| crystal | system | functional | remark | calculated mean position of the majority-spin Mo d level in the band gap with respect to the valence band top [eV] | calculated lower edge of the majority-spin in-gap Mo d band relative to the VBM [eV] | calculated E_top of the majority-spin Mo d gap level − E_VBM [eV] | occupancy of the majority-spin in-gap Mo d level [%] | PDOS weight on Mo of the majority-spin Mo-d in-gap state [%] |
|---|---|---|---|---|---|---|---|---|
| Pmc21 MgZnO2 doped with 1.3×10^21 cm^-3 Mo on Mg sites (6.25% substitution) | ordered alloy, periodic array of neutral dopants, at the undoped r2SCAN lattice, site symmetry 1, no spin-orbit coupling | r²SCAN | not checked against measurements; another form is close in energy, and other methods may prefer it | 1.80 | 1.71 | 1.91 | 100 | 76 |